{"formula": "trigonal Ba1 Co1 H8 Mg2", "sg": "P-3m1, no. 164", "xc": "r2SCAN+rVV10", "volume [Å³/atom]": 10.1}
{"formula": "orthorhombic Cl1 In1 Se1", "sg": "Pmmn, no. 59", "xc": "r2SCAN+rVV10", "net magnetic moment [μB/atom]": 0.00}
{"formula": "monoclinic Ag3 K1 Se2", "sg": "C2/m, no. 12", "xc": "a calculation of effective masses (r2SCAN on HSE06's structure, without spin-orbit coupling)", "hole mass in the lightest direction [mₑ]": 0.27, "hole mass in the heaviest direction [mₑ]": 8.21, "holes' distance to the next band at their edge [eV]": 0.32, "electrons' least distance to the next band, among the states near their edge [eV]": 1.32, "holes' least distance to the next band, among the states near their edge [eV]": 0.05, "mean mass of the heavier carrier in r2SCAN [mₑ]": 0.71}
{"formula": "NaRhH3", "sg": "Cmcm", "xc": "DFT-r2SCAN", "net magnetic moment [μB/atom]": 0.00}
{"formula": "orthorhombic As2 Ba1 Tc2", "sg": "Amm2, no. 38", "xc": "r2SCAN+rVV10", "density [g/cm³]": 6.50, "cohesive energy [eV/atom]": 5.00, "states at Fermi level [per eV per atom]": 0.655}
{"formula": "tetragonal Cr1 Cu2 S4 Sn1", "sg": "I-42m, no. 121", "xc": "r2SCAN+rVV10", "largest atomic moment [μB]": 3.24, "magnetisation [T]": 0.00, "lead of parallel spins over the best other order [meV per magnetic atom]": -14}
{"formula": "HgIn2S4", "sg": "Fd-3m", "xc": "DFT-r2SCAN", "change of the mean refractive index with pressure [10⁻³ per GPa]": -16.15, "largest stress-optic coefficient [per TPa]": 39.14, "largest acousto-optic figure of merit for longitudinal sound [10⁻¹⁵ s³/kg]": 35.23, "largest Brillouin figure n⁷p²/ρv [10⁻⁹ m² s/kg]": 483.3}
{"formula": "CrB-type ScSi", "experiment": "resistivity = 30 μΩ cm (293 K)", "xc": "DFT-PBEsol", "phonon-limited resistivity at 300 K [μΩ cm]": 17.3}